Q: What does r2SCAN give for a missing oxygen atom with 2 added hydrogen atoms near the interface of SiO2 with the polar faces of GaN (N-face (000-1) GaN/a-SiO2 interface 2, 1.4 Å into the SiO2) (remark: one site in one model; includes a wider rearrangement of the stack; the passivant doesn't stay bonded at the defect; a nearby site is lower; a lower state of another sort isn't counted; not checked against measurements)?
A: The binding energy (positive if bound) relative to 2 separate atoms of interstitial H 3.9 Å into the amorphous SiO2 (Fermi level at the VBM of GaN) is -3.64 eV.